DFT results

Pb2TiMnO6 (No. 123), -2.4% strain applied along the [110] axis by DFT (LDA) => lattice constant a 3.816 Å, lattice constant c 7.677 Å, density 9.111 g/cm³, mean distance to the nearest neighbour 2.044 Å, shortest distance from O to its first shell of neighbours 1.861 Å, longest distance from O to its first shell of neighbours 1.977 Å
ZrSnS4 (P2/m), at 2 GPa by PBE+D3(BJ) => lattice constant a 5.527 Å, lattice constant b 3.611 Å, lattice constant c 6.341 Å, density 4.440 g/cm³, mean distance to the nearest neighbour 2.543 Å, shortest distance from Zr to its first shell of neighbours 2.541 Å